Simulation summary

When Pt substituting for Rh in MgRh2 (Fd-3m) (1 in 16) is calculated with HSE06, the substitution energy is -0.7 eV.
When Cl substituting for O in Na2Ba2UO2S4 (P-1) (1 in 6) is calculated with vdW-DF2 (remark: doubtful: it includes the strain energy of another functional's geometry), the substitution energy is 2.1 eV.
When an In-on-Al substitution (In_Al) in Fe4AlSi3 (P4/mmm, #123) (substituted fraction x = 1/4) is calculated with r²SCAN, the substitution energy is 3.2 eV.
When a Nb-on-Zr substitution (Nb_Zr) in Zr2RuPt3Si4 (P-4m2, #115) (substituted fraction x = 1/8) is calculated with r²SCAN, the substitution energy is 1.6 eV.
When a Zr-on-Zn substitution (Zr_Zn) in chalcopyrite ZnSnP2 (substituted fraction x = 1/10) is calculated with HSE06, the substitution energy is 0.9 eV.
When a Re-on-W substitution (Re_W) (next to 4 Mo and 4 W) in NbW2Mo (F-43m, #216) (substituted fraction x = 1/16) is calculated with r²SCAN, the substitution energy is -0.3 eV.
We ran GGA-PBEsol on a Cd-on-Ga substitution (Cd_Ga) in Li8Rh4AlGa3 (P-43m, #215) (substituted fraction x = 1/6) and found that its substitution energy is 1.0 eV.
We ran HSE06 on a Sb-on-Cr substitution (Sb_Cr) (9-fold site) in Cr5B2P (Fmmm, #69) (substituted fraction x = 1/20) (remark: doubtful: it includes the strain energy of another functional's geometry) and found that its substitution energy is 4.3 eV.
When Y substituting for Sc in ScS (P63/mmc) (1 in 18) is calculated with GGA-PBEsol, the substitution energy is 0.1 eV.
When a Re-on-Mn substitution (Re_Mn) in BaMnRhP2 (I-4m2, #119) (substituted fraction x = 1/5) is calculated with GGA-PBEsol, the substitution energy is 0.4 eV.
When a Sn-on-Cr substitution (Sn_Cr) in Z-phase NbCrN (substituted fraction x = 1/8) is calculated with vdW-DF-cx (remark: doubtful: it includes the strain energy of another functional's geometry), the substitution energy is 2.7 eV.
We ran PET-OMat-S+D3(BJ) (machine-learned potential) on a S-on-Se substitution (S_Se) (site 2 of 4) in InGaSe2 (P-6m2, #187) (substituted fraction x = 1/24) and found that its substitution energy is -0.2 eV.
We ran HSE06 on a Cu-on-Au substitution (Cu_Au) in WPt6Au (P4/mmm, #123) (substituted fraction x = 1/4) and found that its substitution energy is -0.6 eV.
When Cu substituting for Ni in NbNi2Si2 (I4/mmm) (1 in 10) is calculated with r2SCAN+rVV10, the substitution energy is 0.8 eV.
We ran r²SCAN on a Ge-on-Al substitution (Ge_Al) (site 2 of 2) in Zn3Al2Sn3N8 (P-4, #81) (substituted fraction x = 1/4) and found that its substitution energy is 3.0 eV.
When an As-on-Ge substitution (As_Ge) in CaPtGeSi2 (I4mm, #107) (substituted fraction x = 1/9) is calculated with GGA-PBEsol, the substitution energy is -0.1 eV.